When an O atom (bonded to 1 In and 2 Ga; 3.67 Å from the defect) at interstitial H (charge -1; as a hydroxyl; nearest metals Ga at 2.5 Å, Ga at 2.5 Å, Ga at 2.6 Å, Ga at 2.6 Å and Ga at 3.0 Å) in a-In-Ga-O (cation ratio In:Ga = 1:5) is calculated with DFT-r2SCAN (remark: such values missed their lab check; a learned potential made the glass; metals trap two of the electrons, and in HSE06 such forms are almost never as stable as charge +1), the ¹⁷O QCC (C_Q) is 4.78 MHz and the EFG asymmetry parameter η is 0.75. When an O atom (bonded to 1 In, 1 Ga and 1 Zn; 3.68 Å from the defect) at interstitial H (charge +1; as a hydroxyl; nearest metals Ga at 2.5 Å, In at 2.7 Å, In at 2.9 Å, Zn at 3.1 Å and Ga at 3.1 Å) in amorphous In-Ga-Zn-O (In:Ga:Zn = 2:3:1) is calculated with DFT-r2SCAN (remark: such values missed their lab check; a learned potential made the glass), the ¹⁷O QCC (C_Q) is 4.81 MHz and the EFG asymmetry parameter η is 0.44. When an O atom (bonded to 3 Ga at 1.81 to 1.99 Å) in am-Ga2O3 (melt-quench model no. 8, without defects) is calculated with HSE06 on r2SCAN geometries (remark: such values missed their lab check; a learned potential made the glass), the ¹⁷O QCC (C_Q) is 3.67 MHz. When an O atom (bonded to 2 In and 1 Ga; 3.62 Å from the defect) at an O vacancy holding two H (charge +2; as one H on metal and a hydroxyl; the missing O was bonded to 3 In and 1 Ga; nearest metals Ga at 2.0 Å, In at 2.1 Å, In at 2.2 Å, In at 2.4 Å and In at 3.6 Å) in a-In-Ga-O (cation ratio In:Ga = 3:1) is calculated with HSE06 on r2SCAN geometries (remark: such values missed their lab check; a learned potential made the glass), the ¹⁷O QCC (C_Q) is 4.45 MHz. We ran DFT-r2SCAN on an O atom (bonded to 1 In and 2 Ga at 1.83 to 2.29 Å) in amorphous In-Ga-Zn-O (In:Ga:Zn = 1:4:1) (melt-quench model no. 4, without defects) (remark: such values missed their lab check; a learned potential made the glass; the sign means little, as η is near 1) and found that its ¹⁷O QCC (C_Q) is 5.47 MHz and its EFG asymmetry parameter η is 0.98. When an O atom (bonded to 2 In and 2 Ga; 2.72 Å from the defect) at an O vacancy (charge 0; the missing O was bonded to 1 In, 1 Ga and 2 Zn; nearest metals In at 1.7 Å, Zn at 1.9 Å, Zn at 2.2 Å, Ga at 2.6 Å and In at 3.6 Å) in amorphous In-Ga-Zn oxide (In:Ga:Zn = 3:2:1) is calculated with DFT-r2SCAN (remark: such values missed their lab check; a learned potential made the glass; includes a lasting rearrangement of the glass; the sign means little, as η is near 1), the ¹⁷O QCC (C_Q) is -4.02 MHz and the EFG asymmetry parameter η is 0.95. We ran LAK on r2SCAN geometries on an O atom (bonded to 3 In and 1 Zn; 2.98 Å from the defect) at an O vacancy holding one H (charge +1; as H on metal; the missing O was bonded to 1 In and 2 Ga; nearest metals Ga at 1.9 Å, Ga at 2.2 Å, In at 2.8 Å, In at 3.4 Å and In at 3.5 Å) in amorphous In-Ga-Zn oxide (In:Ga:Zn = 3:1:1) (remark: such values missed their lab check; a learned potential made the glass) and found that its ¹⁷O QCC (C_Q) is 3.53 MHz. When an O atom (bonded to 1 Ga and 3 Zn; 3.62 Å from the defect) at an O vacancy (charge 0; the missing O was bonded to 2 Ga and 1 Zn; nearest metals Ga at 1.2 Å, Ga at 1.7 Å, Zn at 2.7 Å, Ga at 3.1 Å and Zn at 3.3 Å) in a-Ga-Zn-O (cation ratio Ga:Zn = 1:1) is calculated with LAK on r2SCAN geometries (remark: such values missed their lab check; a learned potential made the glass), the ¹⁷O QCC (C_Q) is 3.75 MHz.